DFT results

We ran GGA-PBE on the (010) surface of SnGe2SeTe2 (P3m1) (4.2 Å film) and found that its electron affinity is 3.94 eV.
When LiSrSb(010) (Pnma, no. 62) (7.1 Å film) is calculated with PBE0@PBE, the electron affinity is 1.63 eV.
We ran HSE06 on a nanosheet of diphosphorus triselenide (P2_1/c, no. 14) (2 layers) and found that its electron affinity is 3.41 eV.
When a nanosheet of WSSe (P-3m1, no. 164) (2 layers) is calculated with PW91, the electron affinity is 4.14 eV.
When HgSnCO(11-20) (R3m, no. 160) (14.5 Å film) is calculated with r²SCAN, the electron affinity is 5.12 eV.
We ran PBE0@PBE on wurtzite aluminum phosphide(11-20) (9.7 Å film) and found that its electron affinity is 3.37 eV.
We ran GGA-PBEsol on Sr3P4(010) (Fdd2, no. 43) (8.6 Å film) and found that its electron affinity is 2.23 eV.
When the (110) surface of SiCO4 (C2221) (4.5 Å film) is calculated with GGA-PBE, the electron affinity is 2.17 eV.